Task: estimate the r2SCAN+rVV10 result for tetraisopropoxohafnium adsorbed on Mo (110), bare (1.54 nm² surface unit cell).
Answer: shortest Hf–Mo distance between the molecule and the surface (Hf in the molecule, Mo in the surface) 2.82 Å, shortest O–Mo distance between the molecule and the surface (O in the molecule, Mo in the surface) 2.11 Å, largest relative Hf–O bond length change (elongation) in the adsorbed molecule 11 % and net charge of the adsorbed molecule by Bader charge analysis -0.57 e